First-principles data

Within SCAN+rVV10, In substituting for Pb (site 1 of 2) in Pb3SnO6 in No. 148 (with 16.7% indium) is found to have a calculated maximum gap around the Fermi energy of 1.167 eV and a calculated gap between the highest occupied and lowest unoccupied levels of 0.000 eV.

Rb substituting for Tl (8-fold site) in Tl3CoCl5 in No. 140 (1 out of 12) was studied in r²SCAN+rVV10, where its calculated maximum gap around the Fermi energy equals 1.883 eV and its calculated gap between the highest occupied and lowest unoccupied levels equals 1.883 eV.

Pb3S2Te in No. 15 was studied in hybrid DFT (HSE06), where its calculated maximum gap around the Fermi energy equals 0.930 eV and its calculated gap between the highest occupied and lowest unoccupied levels equals 0.930 eV.

Within DFT (PBEsol), a neutral Cd interstitial in Cd3HgSe4 in No. 6 (32-atom supercell under -1.2% (100) biaxial strain ({0001} of the parent hexagonal lattice)) (remark: doubtful: a label or description may not fit the structure that was computed) is found to have a calculated maximum gap around the Fermi energy of 0.373 eV and a calculated gap between the highest occupied and lowest unoccupied levels of 0.373 eV.

Ge substituting for Zn (site 2 of 8) in ZnS in No. 156 (with 12.5% germanium) was studied in DFT (r2SCAN) (remark: doubtful: the cells may differ in a second way, such as a distortion that only some of them made, so their differences needn't come from the stated change), where its calculated maximum gap around the Fermi energy equals 1.851 eV and its calculated gap between the highest occupied and lowest unoccupied levels equals 1.851 eV. Measurements on undoped ZnS (sphalerite, F-43m) find a band gap of 3.6 eV.

Within hybrid DFT (HSE06), S substituting for O (4-fold site) in LiScSi2O6 pyroxene in No. 15 (1 out of 24) is found to have a calculated maximum gap around the Fermi energy of 5.816 eV and a calculated gap between the highest occupied and lowest unoccupied levels of 5.816 eV.

Within hybrid DFT (HSE06), Ta substituting for vanadium in Mg3V2O8 in No. 64 (1 out of 4) is found to have a calculated maximum gap around the Fermi energy of 5.170 eV and a calculated gap between the highest occupied and lowest unoccupied levels of 5.170 eV. In experiments on undoped Mg3V2O8 (Cmce), the optical gap is 3.85 eV (fundamental absorption boundary, optical absorption).

N substituting for S in Na3VO3S in No. 161 (1 out of 4) was studied in hybrid DFT (HSE06), where its calculated maximum gap around the Fermi energy equals 2.177 eV, its calculated gap between the highest occupied and lowest unoccupied levels equals 1.633 eV, its total spin magnetic moment of the cell equals 1 μ_B and its maximum atom-resolved spin moment equals 0.570 μ_B.

Cs2Ag2HfSe4 in No. 21 was studied in DFT (r2SCAN), where its calculated maximum gap around the Fermi energy equals 2.281 eV and its calculated gap between the highest occupied and lowest unoccupied levels equals 2.281 eV.

Within M11, PtS in No. 84 is found to have a calculated maximum gap around the Fermi energy of 5.900 eV and a calculated gap between the highest occupied and lowest unoccupied levels of 5.900 eV. As measured, PtS (P42/mmc) has a band gap of 0.64 eV (thermal gap).

Bi substituting for Ge (next to 3 Ge and 1 Si) in GeSi3 in No. 6 (1 out of 8) was studied in hybrid DFT (HSE06), where its calculated maximum gap around the Fermi energy equals 0.279 eV and its calculated gap between the highest occupied and lowest unoccupied levels equals 0.000 eV.

Within r²SCAN+SOC, C substituting for Si (site 7 of 7) in Sn3Ge2Si7 in No. 156 (1 out of 21) is found to have a calculated maximum gap around the Fermi energy of 0.293 eV and a calculated gap between the highest occupied and lowest unoccupied levels of 0.293 eV.

Within r²SCANh, Lu substituting for Ag in tetragonal AgGaS2 (1 out of 10) is found to have a calculated maximum gap around the Fermi energy of 1.774 eV and a calculated gap between the highest occupied and lowest unoccupied levels of 0.000 eV. Experimentally, undoped AgGaS2 (I-42d) has a band gap of 2.73 eV.

Within hybrid DFT (HSE06), Sb substituting for Pb in HPbOI in Pnma (25% Sb) is found to have a calculated maximum gap around the Fermi energy of 1.221 eV, a calculated gap between the highest occupied and lowest unoccupied levels of 1.221 eV and a total spin magnetic moment of the cell of 1 μ_B.

Zr substituting for Sc in a sheet of ScOBr (1 out of 8) was studied in hybrid DFT (HSE06), where its calculated maximum gap around the Fermi energy equals 3.321 eV, its calculated gap between the highest occupied and lowest unoccupied levels equals 1.290 eV, its total spin magnetic moment of the cell equals 1 μ_B and its maximum atom-resolved spin moment equals 0.460 μ_B.

Within hybrid DFT (HSE06), Pb2Bi2S3Po2 in No. 164 is found to have a calculated maximum gap around the Fermi energy of 0.627 eV and a calculated gap between the highest occupied and lowest unoccupied levels of 0.627 eV.